Calculated properties

## (01-12) face of α-AlF3 after addition of one AlF3 formula unit, ligand transfer F* + AlH(CH3)2 → H* + AlF(CH3)2, which hands H to the added Al atom (originally bonded to 5 F), 1.92 nm² surface cell
RPBE//r2SCAN+rVV10 results
remark: r2SCAN+rVV10 missed its lab check on barriers; a lower path may exist; no saddle was found; the barrier may be largely the molecule's release from another site
activation barrier (from the adsorbed state): 1.16 eV

## H-terminated Si(110) (one H per surface Si atom), etch step (*Si)(*SiH)2Si(OH) + HF(g) → (*Si)(*SiH)SiF(OH) + *SiH2 (HF breaking the Si-Si chain bond), 1.25 nm² surface cell
HSE06-D3(BJ)//r2SCAN+rVV10 results
remark: r2SCAN+rVV10 missed its lab check on barriers
activation barrier (from the adsorbed state): 2.05 eV
transition-state energy (relative to the separated reactants): 1.63 eV
reverse barrier: 1.73 eV

## amorphous Ta2O5 with 4.7 OH per nm², reaction Ru(acac)2(CO)2 → Ru(acac)(CO)2* + acac* (Ru(acac)2(CO)2 = bis(acetylacetonato)dicarbonylruthenium), 1.27 nm² cell
rev-vdW-DF2//r2SCAN+rVV10 results
remark: r2SCAN+rVV10 missed its lab check on barriers; crowded by its periodic images; from a constrained structure, not a true saddle; one patch of a glass that a learned potential made; the slab has a lower form
activation barrier (from the adsorbed state): 2.04 eV

## bare tetragonal SrTiO3(001), SrO-ended, etch step CH3F(g) → CH3 (on 1 O) + F (on 2 Sr) (CH3F breaking its C-F bond), 1.21 nm² cell
r2SCAN+rVV10 results
remark: not checked against measurements
activation barrier (from the adsorbed state): 1.86 eV
transition-state energy (relative to the separated reactants): 1.42 eV
reverse barrier: 3.13 eV

## bare Mo(110), reaction MoCl5 → MoCl4* + Cl* at a full inhibitor layer of butylphosphonic acid (bound by BuPO3H2 → PC4H10O3* + ½ H2; 5.9 per nm²), 1.54 nm² cell
rev-vdW-DF2//r2SCAN+rVV10 results
remark: not checked against measurements; from a constrained structure, not a true saddle; the adsorbed precursor is ionized, so this holds only at about one per cell
activation barrier (from the adsorbed state): 7.95 eV

## dried amorphous SiO2 with 1.4 × 10¹⁴ free OH/cm² and strained, exposed surface Si, reaction MoOCl4 → MoOCl4* (with its Mo=O added across a bond of the surface's Si, which opens), 1.45 nm² supercell
optB88-vdW//r2SCAN+rVV10 results
remark: r2SCAN+rVV10 missed its lab check on barriers; one patch of a glass that a learned potential made; the slab has a lower form
activation barrier (from the adsorbed state): 0.39 eV
transition-state energy (relative to the separated reactants): -0.50 eV

## amorphous InGaZnO4 with 6.9 OH groups per square nanometer, reaction O-AlMe2* + H2O → O-AlMe(OH)* + CH4 (co-reactant's ligand exchange; following O-H* + AlMe3 → O-AlMe2* + CH4; the grafted Al is bonded to one O and one OH of the surface), 1.16 nm² surface cell
r2SCAN+rVV10 results
remark: this method missed its lab check on barriers; one patch of a glass that a learned potential made; other bonds change too; the barrier may be largely the molecule's release from another site
activation barrier (from the adsorbed state): 0.81 eV
transition-state energy (relative to the separated reactants): -0.12 eV
reverse barrier (from the adsorbed products): 0.96 eV

## amorphous HfO2 surface bearing 6.7 OH groups per nm², reaction PH2(tBu) → C4H10P* + H* (by P-H scission, with the H going to the surface's O; PH2(tBu) = (tert-butyl)phosphine), 1.19 nm² supercell
ωB97M-V//r2SCAN+rVV10 results
remark: r2SCAN+rVV10 missed its lab check on barriers; one patch of a glass that a learned potential made; other bonds change too
activation barrier (from the adsorbed state): 1.29 eV
transition-state energy (relative to the separated reactants): 0.22 eV

## otherwise clean Si(001)-2×1, with one P atom in the nearest like top site that isn't bonded to the site, reaction GeH3* → GeH2* + H* (decomposition of an adsorbed fragment; the group's H moves to a surface Si atom that is three or more bonds from its site, and its Ge atom bonds to a surface P atom that is two bonds from its site) at the two atoms of one dimer (Si-GeH3 and Si-H), 2.36 nm² cell
HSE06-D3(BJ)//r2SCAN+rVV10 results
remark: r2SCAN+rVV10 missed its lab check on barriers; a bare dimer is flat rather than buckled in some state; a spin crossing wasn't calculated; a structure isn't fully relaxed; its electronic state is in doubt
activation barrier: 0.75 eV
reverse barrier: 0.96 eV

## hydroxylated monoclinic ZrO2(-111) facet bearing 4.5 bridging OH groups per square nanometer, reaction C4H9S* → C4H8 + S* + H* at a full inhibitor layer of butanethiol (bound by BuSH + OH* → C4H9S* + H2O; 3.0 per nm²), 1.33 nm² supercell
optB88-vdW//r2SCAN+rVV10 results
remark: r2SCAN+rVV10 missed its lab check on layers' densities and losses
activation barrier: 2.31 eV
reaction energy (to the adsorbed products): 1.78 eV
reaction energy (to the separated products): 2.47 eV
desorption energy of the gaseous product: 0.69 eV

## Ru (0001), bare, reaction SiMe3(OMe) → C4H11OSi* + H* (by C-H scission; SiMe3(OMe) = methoxytrimethylsilane), 1.01 nm² supercell
rev-vdW-DF2//r2SCAN+rVV10 results
remark: r2SCAN+rVV10 missed its lab check on barriers
activation barrier (from the adsorbed state): 0.40 eV
transition-state energy (relative to the separated reactants): -0.34 eV

## bare W(110), reaction FC6H4NH2 → C6H5FN* + H* (by N-H scission), 1.13 nm² cell
RPBE//r2SCAN+rVV10 results
remark: r2SCAN+rVV10 missed its lab check on barriers
activation barrier (from the adsorbed state): 0.86 eV
transition-state energy (relative to the separated reactants): -0.31 eV

## hydroxylated α-Al2O3(0001), with 5.1 terminal OH and 5.1 bridging OH per nm², reaction O-H* + SiMe3(NMe2) → O-SiMe3* + HNMe2 (first ligand exchange), 1.37 nm² surface cell
ωB97M-V//r2SCAN+rVV10 results
remark: r2SCAN+rVV10 missed its lab check on barriers
activation barrier (from the adsorbed state): 0.79 eV
transition-state energy (relative to the separated reactants): 0.12 eV
reverse barrier (from the adsorbed products): 1.43 eV

## amorphous TiO2 surface bearing 4.1 OH groups per nm², reaction O-H* + Mo(cht)(CO)3 → O-Mo(CO)3(cht·H)* (Mo(cht)(CO)3 = tricarbonyl(cycloheptatriene)molybdenum), 1.46 nm² supercell
rev-vdW-DF2//r2SCAN+rVV10 results
remark: r2SCAN+rVV10 missed its lab check on barriers; one patch of a glass that a learned potential made
activation barrier (from the adsorbed state): 0.71 eV
transition-state energy (relative to the separated reactants): -0.17 eV

## Cl-covered Ge(111), reaction SiH3(g) + Cl* → SiH3Cl(g) (abstraction by a radical) at a surface Ge atom, 1.25 nm² cell
r2SCAN+rVV10 results
remark: this method missed its lab check on barriers
activation barrier (from the adsorbed state): 0.09 eV
transition-state energy (relative to the separated reactants): -0.05 eV

## otherwise H-passivated Si(110) surface, reaction CH3* + H* → CH4(g) (recombinative desorption) at two bonded surface atoms (Si-CH3 and Ge-H), 1.25 nm² surface cell
HSE06-D3(BJ)//r2SCAN+rVV10 results
remark: r2SCAN+rVV10 missed its lab check on barriers; a higher saddle may lie on the way
activation barrier: 2.66 eV
reverse barrier (from the adsorbed products): 1.34 eV

## bare TiN(100) surface, reaction [C2H3O2]* + Mo(NtBu)2(NMe2)2 → NMe2* + [C2H3O2]Mo(NtBu)2(NMe2)* (Mo(NtBu)2(NMe2)2 = bis(tert-butylimido)bis(dimethylamido)molybdenum) at a full inhibitor layer of acetic acid (bound by AcOH → C2H3O2* + ½ H2; 5.6 per nm²), 1.78 nm² supercell
r2SCAN+rVV10 results
remark: not checked against measurements; from a constrained structure, not a true saddle; its electronic state is in doubt
activation barrier (from the adsorbed state): 3.91 eV

## bare Co(0001), reaction Hacac → C5H7O2* + H* (by C-H scission; Hacac = acetylacetone (enol)), 0.84 nm² cell
optB88-vdW//r2SCAN+rVV10 results
remark: r2SCAN+rVV10 missed its lab check on barriers
activation barrier (from the adsorbed state): 0.42 eV
transition-state energy (relative to the separated reactants): -0.59 eV

## NH2/NH-terminated amorphous Si3N4 (4.3 NH2/nm², 4.3 NH/nm²), reaction N-H* + Mo(NtBu)2(NMe2)2 → N-Mo(NtBu)2(NMe2)* + HNMe2 (Mo(NtBu)2(NMe2)2 = bis(tert-butylimido)bis(dimethylamido)molybdenum) at a full inhibitor layer of acetylacetone (enol) (bound by Hacac + NH2* → C5H7O2* + NH3; 3.4 per nm²), 1.16 nm² supercell
rev-vdW-DF2//r2SCAN+rVV10 results
remark: not checked against measurements; crowded by its periodic images; from a constrained structure, not a true saddle; its edge-sharing tetrahedra may be unusually reactive; one patch of a glass that a learned potential made; the slab has a lower form
activation barrier (from the adsorbed state): 7.59 eV

## otherwise H-capped (000-1) surface of the 4H polytype of SiC, reaction H(g) + F* → HF(g) (abstraction by a radical) at a surface C atom, with H bonded to a neighboring C, cell area 0.98 nm²
HSE06-D3(BJ)//r2SCAN+rVV10 with a CCSD(T) cluster correction results
remark: r2SCAN+rVV10 missed its lab check on barriers
activation barrier (from the adsorbed state): 0.80 eV
transition-state energy (relative to the separated reactants): 0.78 eV
reverse barrier (from the adsorbed products): 2.80 eV
overall barrier (largest rise from any state to a later one, desorption included): 0.80 eV

## model Ru native oxide: disordered RuO2 overlayer on Ru(0001), 3.8 OH per nm², reaction O-H* + SiMe3(NMe2) → O-SiMe3* + HNMe2 (SiMe3(NMe2) = (dimethylamino)trimethylsilane), 1.57 nm² supercell
optB88-vdW//r2SCAN+rVV10 results
remark: r2SCAN+rVV10 missed its lab check on barriers; a structure isn't fully relaxed; includes a change of the surface's moments; includes a rearrangement of the surface; its electronic state is in doubt; one patch of a glass that a learned potential made; other bonds change too
activation barrier (from the adsorbed state): 0.86 eV

## Si4O5N2 in non-crystalline form, reaction Si-N + HF → Si-F + H-N of one molecule with one Si-N bond, via the lowest-energy TS located among the bonds studied
r2SCAN on r2SCAN+rVV10 geometries results
remark: barely checked against measurements; a learned potential made the glass; probably about 0.2 eV too low, to judge by coupled cluster on molecules; the attacked bond doesn't fully break
activation barrier (from the molecule's lowest state beside the bond): 0.24 eV

## clean Si(001)-(2×1) with one Sn substituted at the closest like top-layer site that is not bonded to the reaction site, reaction AsH3(g) → AsH2* + H* (dissociative adsorption) at the two atoms of one dimer (bare Si and bare Si), 2.36 nm² surface cell
r2SCAN+rVV10 results
remark: this method missed its lab check on barriers; the adsorbed state is at another site
activation barrier (from the adsorbed state): 0.62 eV

## otherwise hydrogen-terminated silicon (001)-2×1 surface in which the first atom shares its dimer with one gallium atom, reaction Cl* + H* → HCl(g) (recombinative desorption) at neighbouring atoms of two dimers in one row (Si-Cl and Si-H), Ga not H-terminated, 2.36 nm² slab cell
rev-vdW-DF2//r2SCAN+rVV10 results
remark: r2SCAN+rVV10 missed its lab check on barriers; a lower path may exist
activation barrier: 2.70 eV
reverse barrier (from the adsorbed products): -0.04 eV
overall barrier (largest rise from any state to a later one, desorption included): 3.01 eV

## H-covered GaN(0001), reaction Mg(C5H5)2(g) + H* → MgC5H5* + C5H6(g) (exchange with a surface group; the molecule's C atom bonds to the surface group's H atom, and the rest of the molecule stays on the surface) at a surface Ga atom, H on three top atoms in four, 1.05 nm² cell
RPBE//r2SCAN+rVV10 results
remark: not checked against measurements; crowded by its periodic images; other bonds change too
activation barrier (from the adsorbed state): 1.36 eV
transition-state energy (relative to the separated reactants): 1.81 eV
reverse barrier (from the adsorbed state): 0.32 eV

## clean GaAs(001) β2(2×4), reaction SiH4(g) → SiH3* + H* (dissociative adsorption) at the two atoms of one dimer (bare As and bare As), at a top dimer, A_cell = 2.55 nm²
HSE06-D3(BJ)//r2SCAN+rVV10 results
remark: r2SCAN+rVV10 missed its lab check on barriers; a lower path may exist
activation barrier (from the adsorbed state): 2.12 eV
transition-state energy (relative to the separated reactants): 1.65 eV
reverse barrier: 1.26 eV
overall barrier (largest rise from any state to a later one): 2.12 eV

## clean Si(001)-2×1, strained by +3.0% in its plane, reaction As (adatom) + Si (top layer) → As (top layer) + Si (adatom) (an adatom's exchange into the top layer), 2.51 nm² cell
HSE06-D3(BJ)//r2SCAN+rVV10 results
remark: not checked against measurements; a bare dimer is flat rather than buckled in some state; a structure isn't fully relaxed; its electronic state is in doubt; on this stretched face a flat dimer may be lower
activation barrier: 1.12 eV
reverse barrier: 1.41 eV

## diamond(111), with one H on each top C atom, etch step (*C)3CH + H2O(g) → (*C)3C(OH) + H2(g) (H2O replacing H), 0.88 nm² surface cell
RPBE//r2SCAN+rVV10 results
remark: r2SCAN+rVV10 missed its lab check on barriers
activation barrier (from the adsorbed state): 4.03 eV
transition-state energy (relative to the separated reactants): 4.07 eV
reverse barrier (from the adsorbed products): 2.89 eV
overall barrier (largest rise from any state to a later one, desorption included): 4.07 eV

## hydroxylated hexagonal La2O3(0001) (10.0 OH nm⁻²), reaction O-H* + Ta(NtBu)(NEt2)3 → O-Ta(NtBu)(NEt2)2* + HNEt2 (first ligand exchange), 1.20 nm² surface cell
rev-vdW-DF2//r2SCAN+rVV10 results
remark: r2SCAN+rVV10 missed its lab check on barriers; crowded by its periodic images
activation barrier (from the adsorbed state): 0.25 eV
transition-state energy (relative to the separated reactants): -0.87 eV
reverse barrier (from the adsorbed products): 0.22 eV